DFT results

Crystal  Space group  Case  Functional  Remark  Defect formation energy at mid-gap [eV]
monoclinic YScSe₃  C2/m  V_Y, at the chemical potential limit most favorable to the defect  r2SCAN+rVV10 with HSE06 band edges  further charges may be stable  1.96